DFT results

Ta3VRh2 in Fmm2 by DFT-r2SCAN => volume 16.4 Å³/atom